r2SCAN predicts that BaPdCdGa (No. 160) (ε = +2% along [0001], all other strain components zero) has a density of states within about 0.2 eV of the Fermi energy of 0.575 states/eV per atom, an average v_F of 5.151 10⁵ m/s, a total energy per atom referenced to zero strain of 1.685 meV atom⁻¹ and a uniaxial stress (tension positive) of 1.059 GPa. rev-vdW-DF2 gives B11 TiAu (P4/nmm) (+1.6% uniaxial strain along [001]) a density of states within about 0.2 eV of the Fermi energy of 0.528 states/eV per atom, an average v_F of 4.290 10⁵ m/s, a total energy per atom referenced to zero strain of 1.604 meV atom⁻¹ and a uniaxial stress (tension positive) of 1.760 GPa. PBEsol predicts that Zr2N (No. 162) has a density of states within about 0.2 eV of the Fermi energy of 0.875 states/eV per atom. HSE06 predicts that SmCu2Ge2 (No. 139) (remark: not the ground state) has a density of states within about 0.2 eV of the Fermi energy of 0.401 states/eV per atom, a spin polarisation in the vicinity of the Fermi level of 31.78 % and a maximum site-projected spin moment of 5.792 Bohr magnetons.